Formula & Symmetry & Case & Functional & Change in net spin moment caused by a single vacancy [μ_B] \\
\hline
Mo6Zn3GaN2 & R32 & neutral N vacancy & r²SCAN & 0.00 \\